Computed values

- Ti-doped Σ5 (310)[001] symmetric tilt grain boundary of bcc Mo, A = 0.78 nm² per solute: DFT (r2SCAN) (remark: only its sign was checked against measurements) Rice-Wang ΔW$_{sep}$ per solute, most favorable free-surface site on either side of the fracture (< 0 embrittling) -0.43 eV, segregation-induced change in ideal work of fracture per unit area, solute at its most stable site on either fracture surface -0.09 J/m²